Calculated properties

| crystal | symmetry | system | functional | remark | Bader charge [e] | shortest Al-N distance [Å] |
|---|---|---|---|---|---|---|
| (111)-oriented cubic AlN surface | F-43m | 20.2 Å thick slab, stepped cut, 6.18 × 6.18 Å surface cell, γ = 60°, Al atom 1.24 Å below the topmost atom on one of the two faces | r2SCAN | may depend on the slab's thickness | 2.42 | 1.949 |